Computed values

Q: What does r2SCAN+rVV10 give for CsKPuCl6 in P-31c?
A: The enthalpy of formation is -2.25 eV atom⁻¹.